DFT results

Ta(NH3)F4* → Ta(NH2)F4* + H* on the N-terminated ε-TaN(10-11) surface
functional: RPBE//rev-vdW-DF2
remark: this method puts whole depositions too far uphill
reaction energy with each species adsorbed separately: -0.96 eV

OH-terminated α-cristobalite SiO2(101) bearing 4.9 single Si–OH groups per square nanometer, C atom (in C4H10AlO4; bonded to H, O and 2 C) of the adsorbed product of the step O-AlMe(OiPr)* + O3 → O-Al(OiPr)(OOOMe)* (earlier: AlMe2(OiPr) monomer binds at O-H and loses Me as CH4), surface coverage 0.61 nm⁻²
functional: PBEsol ΔSCF on r2SCAN+rVV10 geometries
remark: not checked against measurements; the product may have lower forms
shift in carbon 1s binding energy from that of carbon bonded to H, O and 2 C in an isolated AlMe2(OiPr) molecule: 0.03 eV

clean (110)-oriented NiAl surface, Si atom (bonded to 2 Cl, and to 2 Ni of the surface) of intact adsorbed SiH2Cl2, surface coverage 1.08 nm⁻²
functional: PBEsol ΔSCF on r2SCAN+rVV10 geometries
remark: its lab check passed, but had no case like this; partly dissociated, with a bond stretched by over 18%
binding energy of the Si 2p3/2 photoemission line (zero at the Fermi level, calibrated using one measured line): 101.41 eV

substitutional O_N in the a-SiO2-based stack between TiN(001) electrodes, O excess 1.7 nm⁻², at a depth of 4.2 Å into the electrode from interface 2, bonded to 6 Ti, 8.6×10¹³ cm⁻²
functional: hybrid DFT (HSE06)
remark: one site in one model; only its sign was checked against measurements
shift of the metal/oxide barrier for electrons (positive toward higher effective work function): -0.02 eV

Sn at the Σ7 (321)[-111] symmetric tilt grain boundary in bcc Mo, solute concentration at the boundary of 1 atom/0.93 nm²
functional: DFT-PBEsol
remark: only its sign in r2SCAN was checked against measurements
Rice-Wang change in work of separation per solute atom, solute left in its as-cleaved position (negative if embrittling): -1.21 eV

loss of F⁻ from FeF2(CO) on gas-phase electron attachment to leave neutral FeF(CO)
functional: r2SCAN-D4//ωB97X-D3(BJ)
remark: not checked against measurements
thermodynamic energy threshold E_thr at 0 K: 1.22 eV

amorphous Ga-Zn oxide (Ga:Zn = 5:1), O atom (neighbours Ga at 1.86 Å (which has 4 O), Ga at 1.87 Å (4 O), Zn at 1.97 Å (4 O); 2.23 Å from the defect) at an O vacancy (charge +2; the missing O was bonded to 2 Ga and 1 Zn; nearest metals Ga at 2.0 Å, Zn at 2.4 Å, Ga at 2.9 Å, Ga at 3.0 Å and Ga at 3.1 Å)
functional: DFT (r2SCAN)
remark: not checked against measurements; a learned potential made the glass; includes a lasting rearrangement of the glass; without the cell's charged background, about 0.2 eV higher per unit of positive charge; with the core hole its sign may differ
initial-state O 1s core-level shift (CLS) from the mean O binding energy in the defect-free film: 0.55 eV
O 1s BE shift (initial state only, same atom, defective minus pristine): 0.61 eV

chlorinated monoclinic HfO2(-111), with 9.2 Cl per nm², reaction Hf* + 4 Cl* + 4 H2(g) → Hf vacancy + HfH4(g) + 4 HCl(g) at a top Hf atom (originally bonded to 4 O and 3 Cl), 1.31 nm² cell
functional: ωB97M-V//r2SCAN+rVV10
remark: r2SCAN+rVV10 missed its lab check on which materials etch; includes the strain of a crowded layer; may include a rearrangement of the surface
overall reaction energy per atom removed: 10.03 eV

GeSi3 [P-4m2], copper dopant on a silicon site (CuSi), ordered alloy, 2g site coordinated by 2 Si and 2 Ge, mean distance 2.38 Å
functional: DD-RSH-CAM
minimum Cu–Si interatomic distance in charge state 0: 2.29 Å
displacement of Cu from the lattice site in charge state 0: 0.19 Å
minimum Cu–Si interatomic distance in charge state -1: 2.27 Å
displacement of Cu from the lattice site in charge state -1: 0.12 Å
minimum Cu–Si interatomic distance in charge state -2: 2.27 Å
displacement of Cu from the lattice site in charge state -2: 0.11 Å

a-InGaZnO4, O atom (bonded to 2 In and 1 Ga; 3.09 Å from the defect) at an O vacancy holding one H (charge +1; as H on metal; the missing O was bonded to 2 In and 1 Ga; nearest metals Ga at 1.8 Å, In at 2.2 Å, In at 3.0 Å, Ga at 3.7 Å and Ga at 3.7 Å)
functional: HSE06 on r2SCAN geometries
remark: such values missed their lab check; a learned potential made the glass
nuclear quadrupole coupling constant C_Q of ¹⁷O: 4.42 MHz

RuO4 on H-terminated Si(111), all top-layer Si dangling bonds capped by H, coverage 0.87 per nm², reacted: split into Ru (on Si), 2 × OH (with H from the surface, on Si) and 2 × O (on Si), 4 Ru-O bonds opened
functional: HSE06-D3//r2SCAN+rVV10
remark: not checked against measurements; other products may be lower
energy change on reactive adsorption of the gas-phase molecule (negative if exothermic): -6.74 eV

H2Se adsorption complex on clean Co(0001), coverage 1.19 per nm², reacted: split into Se (on Co) and 2 × H (on Co), 2 Se-H bonds opened
functional: vdW-DF2
remark: the same calculation in r2SCAN+rVV10 missed its lab check; other products may be lower
energy change on reactive adsorption of the gas-phase molecule (negative if exothermic): -2.35 eV